{"compound": "anatase-type TiO2 with Ti-site co-doping by 1 Gd and 1 Ta per 16 formula units", "system": "lowest-energy config. found, stress σ = 0, s.g. P1, ideal anatase axes a ≤ b", "method": "LDA", "remark": "not checked against measurements; includes local shifts around the defects", "mean polar off-centring of titanium along the a axis [Å]": 0.004, "average b-axis polar displacement of titanium atoms [Å]": 0.017, "polar displacement parallel to c averaged over titanium sites [Å]": 0.003}